DFT results

Task: estimate the DFT (r2SCAN) result for BeSiN2 in Pca21.
Answer: rigidity modulus 161 GPa and Young's modulus of elasticity 391 GPa

Q: What does r²SCAN+rVV10 give for HgIn2GeN4 in I-42m?
A: The formation enthalpy is 0.02 eV per atom.